Computed values

[r²SCAN+rVV10] orthorhombic NbNi3 in Pmmn, +2% strain along [010], no Poisson relaxation: theoretical band gap Eg = 0.00 eV
[MS0] rhombohedral HfZrTiN2 in R3m: theoretical band gap Eg = 0.00 eV
[HISS] cubic Ni3SnN in Pm-3m, -1.5% equibiaxial strain in (111): theoretical band gap Eg = 0.00 eV
[DD-RSH-CAM] monoclinic Ca4Mg2SSe5 in C2/m: theoretical band gap Eg = 3.93 eV
[OFR2] tetragonal Ti2AgH2 in I4/mmm: theoretical band gap Eg = 0.00 eV
[DFT-LDA] rhombohedral CsIF6 (cesium hexafluoroiodate(V)) in R-3, -1% equibiaxial strain in (10-10): theoretical band gap Eg = 3.77 eV
[optB88-vdW] cubic Cs2GeF6 (cesium hexafluorogermanate) in Fm-3m: theoretical band gap Eg = 6.34 eV
[QSGW] monoclinic Mg2Si2P3Sb in C2: theoretical band gap Eg = 1.82 eV
[rMGGAC] tetragonal SnSi5 in I-4m2, under uniaxial strain of +3.6% in the [110] direction: theoretical band gap Eg = 0.52 eV
[HSE] monoclinic ordered SnS0.6Te0.4 in C2/m, keeping the Pb5S3Te2 lattice: theoretical band gap Eg = 0.21 eV
[HSE06+D3(BJ)] monoclinic HfSn2S4Se2 in Cm, -1.2% equibiaxial strain in (001): theoretical band gap Eg = 1.09 eV
[HSE] hexagonal YBC in P-6m2: theoretical band gap Eg = 0.00 eV
[HSE12s+SOC] orthorhombic TaPd5 in Cmmm: theoretical band gap Eg = 0.00 eV
[r²SCAN] rhombohedral SrCa3Pb6Ga2 in R3m, keeping the SrCa3Mg6Ga2 lattice: theoretical band gap Eg = 0.00 eV
[HSE] trigonal CaCr2As2 in P-3m1 (remark: not the ground state): theoretical band gap Eg = 0.00 eV
[mBEEF] NaSnCl3 in R3c: theoretical band gap Eg = 3.96 eV
[GGA-PBEsol] ScMo5 in C2/m, +1.5% biaxial strain in the (001) plane, other dimensions held: theoretical band gap Eg = 0.00 eV
[HSE] monoclinic GeTiO4 in Cc, keeping the GeSiO4 lattice: theoretical band gap Eg = 6.03 eV
[HSE] rhombohedral Ca2CdWO6 in R3: theoretical band gap Eg = 4.67 eV
[HSE] rhombohedral Al4NP2As in R3m: theoretical band gap Eg = 0.48 eV
[HSE] hexagonal Ti2RhPtIn2 in P-6m2: theoretical band gap Eg = 0.00 eV
[r²SCAN+SOC] rhombohedral FrRuF6 in R-3: theoretical band gap Eg = 2.08 eV
[DD-r²SCANH] hexagonal zinc sulphide, +4.5% [0001]/[11-20] shear strain: theoretical band gap Eg = 3.82 eV [experimental value: unstrained ZnS (2H, P63mc): band gap 3.91 eV (2 K, gap at Gamma)]
[HSE06+D3(BJ)] monoclinic PbCl4 (lead(IV) chloride) in C2/c: theoretical band gap Eg = 3.19 eV